Simulation summary

Q: What does TASK give for a C dangling bond (backed by three C, a C on a Si site of the top layer) with N in place of the C near the interface of SiO2 on the polar faces of 4H-SiC (model 4) (in the 4H-SiC, 1.1 Å away from interface 1 with SiO2, Si face (0001)) (remark: one site in one model; the same calculation in HSE06 missed its lab check)?
A: The thermodynamic charge-state transition energy (+1/0) measured from the valence band top of 4H-SiC is 0.45 eV and the thermodynamic charge-state transition energy (0/-1) measured from the valence band top of 4H-SiC is 2.69 eV.